DFT results

Sr2SnRuO6 in C2/m
functional: MGGAC
density of states within about 0.4 eV of the Fermi level: 0.289 states/eV per atom
spin polarisation near the Fermi level: -99.37 %
largest spin moment on one atom: 1.497 μB